DFT results

At the r2SCAN+rVV10 level, cubic SmLiFr2I6 (Fm-3m) (remark: 4f levels left out) shows a calculated VBM–CBM gap of 3.36 eV.
At the HSE06 level, Ca3Rh2Bi4 (C2/m) shows a calculated VBM–CBM gap of 0.00 eV.
According to r2SCAN+rVV10, triclinic C12H12N2O5S (P-1) has a calculated VBM–CBM gap of 1.86 eV.
According to r2SCAN, cubic AlPtIrMg (F-43m) has a calculated VBM–CBM gap of 0.00 eV.
According to HSE06, cubic NdBa2SbO6 (Fm-3m) (remark: 4f levels left out) has a calculated VBM–CBM gap of 5.71 eV.
According to r2SCAN, orthorhombic Eu2Si5N8 (Pmn21) has a calculated VBM–CBM gap of 0.61 eV.
At the HSE06 level, orthorhombic NiFr2Se2 (Immm) shows a calculated VBM–CBM gap of 2.02 eV.
According to HSE06, cubic InMgYSr (F-43m) has a calculated VBM–CBM gap of 0.00 eV.